CuAu-type In0.5Ga0.5As, interstitial phosphorus (P_i) diffusion, an ordered alloy, path: the lowest for long-range travel within one plane, charge +1
functional: GGA-PBEsol
remark: not checked against measurements
migration energy ΔE_m: 0.53 eV

diffusion of the Al vacancy along the coincidence interface of RuAl(110) with Ti(0001), 10:18 interface supercell, azimuthal rotation 5.3°, misfit strain of -2.2% and -4.2% taken up by Ti
functional: RPBE
remark: the same calculation in r2SCAN missed its lab check; an idealized interface; metastable, as the host can rebuild around the defect
migration energy along [001]: 2.42 eV
migration energy along [1-10]: 2.42 eV

GB diffusion of self-interstitial Ni in CsCl-type NiAl along the symmetric Σ5 (310) boundary with tilt axis [001]
functional: GGA-PBEsol
remark: not checked against measurements
migration energy along [001]: 1.16 eV

Al adatom on Li-terminated L12 Al3Li(100), surface reconstructed within the as-cleaved cell, lowest-energy structure found
functional: r²SCAN
remark: this method missed its lab check on pure metals' adatoms; its lowest form is Al on Li's site plus Li adatom; may not be converged with the cell's size; this form of the face wouldn't be stable in equilibrium
migration activation energy: 0.31 eV
diffusion activation energy including the defect formation energy, for the stoichiometric crystal at 300 °C: 0.54 eV
saddle-point energy relative to the unreconstructed defect: 0.22 eV